| formula | symmetry | case | theory | remark | result |
|---|---|---|---|---|---|
| MgMn2P2O8F2 | P-1 | - | PBEsol+DMFT | - | largest lasting moment of a d shell in the paramagnet 3.939 μB; largest instantaneous moment of a d shell 4.008 μB |
| Ti5V3C2N2(010) surface | Cm | 6.8 Å thick film | LDA | - | calculated band gap 0.0 eV |
| Li3Ba2NbN4 | C2/c | - | r²SCAN | - | volume 15 Å³/atom |
| NaLiTe | P-62m | Bi substituting for Te (next to 6 Li and 3 Na), 1 in 9 | PBEsol | doubtful | net spin moment of the cell 0.406 μB; largest spin moment on one atom 0.108 μB |